Calculated properties

Crystal  System  Theory  Remark  Energy of the transition state less that on the clean surface, both relative to the gas [eV]
RuF5(ads) → RuF4(ads) + F(ads) on Al-terminated RuAl(100), CH3CH(CH2)CH3-precovered at 2.8 nm⁻²  1.07 nm² cell  r2SCAN+rVV10//rev-vdW-DF2  the same calculation in rev-vdW-DF2 missed its lab check on clean surfaces' barriers  0.39
reaction Rh(acac)(cod)* → Rh(cyclo[CCH2CH2CHCHCH2CH2CH])(acac)* + H* on Rh(211) precovered with 7.9 O per nm²  1.78 nm² cell, acac: acetylacetonate, cod: 1,5-cyclooctadiene  rev-vdW-DF2  this method missed its lab check on clean surfaces' barriers; the surface itself rearranges; the clean surface was searched harder than the layer; it binds differently on the clean surface  2.62
the reaction RuCl2* → RuCl* + Cl* on Ru/Si-terminated CsCl-type RuSi(110) precovered with 14.4 Si per nm²  0.97 nm² cell  RPBE//rev-vdW-DF2  the saddle has no imaginary mode on a rigid slab; a lower path, on which other bonds change too, may exist  -1.54
the reaction Mo(C6H6)2* → Mo(cyclo[CCHCHCHCHCH])(C6H6)* + H* on Mo(321) precovered with 1.2 C6H6 per nm²  1.67 nm² cell  RPBE//rev-vdW-DF2  the clean surface was searched harder than the layer; DFT didn't follow the whole path  1.46
cleavage of SiH<sub>3</sub>CH<sub>3</sub>* into SiH<sub>2</sub>CH<sub>3</sub>* + H* on a CoSi<sub>2</sub>(111) slab terminated by Si and pre-covered by 3.4 acac per nm²  1.49 nm² cell, acac: acetylacetonate  RPBE//rev-vdW-DF2  the layer has a lower arrangement that the search missed; the clean surface's cell may differ in width  1.76
reaction Me-amd* → CH3NC(CH3)NCH2* + H* on Ru(10-15) precovered with 17.7 Si per nm²  1.35 nm² cell, Me-amd: N,N'-dimethylacetamidinate  optB88-vdW//rev-vdW-DF2  the same calculation in rev-vdW-DF2 missed its lab check on clean surfaces' barriers; the surface itself rearranges; the layer is metastable; a lower path, on which other bonds change too, may exist  1.36
splitting of surface-bound HCOOH into surface-bound CHOH and O on the iridium (111) surface already carrying 1.9 ethylcyclopentadienyl ligands per square nanometer  slab cell with a surface area of 1.61 nm²  rev-vdW-DF2  this method missed its lab check on clean surfaces' barriers; it binds differently on the clean surface; the clean surface's cell may differ in width  0.02
splitting of surface-bound SiCl<sub>3</sub> into adsorbed SiCl<sub>2</sub> and one chlorine adatom on the silicon-terminated (111) face of NiSi<sub>2</sub> precovered with 7.8 oxygen atoms per square nanometer  slab cell with a surface area of 1.15 nm²  rev-vdW-DF2  this method missed its lab check on clean surfaces' barriers; the layer has a lower arrangement that the search missed; the surface itself rearranges; counts from the reactant's rearranged layer; the search may have missed a lower arrangement of the layer; may include a further rebuilding of the surface  0.00